First-principles data

Formula, Symmetry, Theory, Volume [Å³ per atom]
SnTiF6, Fm-3m, PBEsol, 19.1